* CH3 adsorbate on gamma-TiAl(110) (Al termination) precovered with C at 11.0 nm⁻², 1.37 nm² cell: rev-vdW-DF2 (remark: the surface itself rearranges; the layer rearranges into a lower form than its reference; the layer has a lower arrangement that the search missed; may include a further rebuilding of the surface) d(C_ads–Al_surf), shortest 1.97 Å, intra-adsorbate C–H bond length 1.10 Å
* CHC* on Al-terminated D0₂₃ (tI16) ZrAl3(110): rev-vdW-DF2 d(C_ads–Al_surf), shortest 2.01 Å, d(C_ads–Zr_surf), shortest 2.18 Å, C–C bond length in the adsorbate 1.46 Å, intra-adsorbate C–H bond length 1.10 Å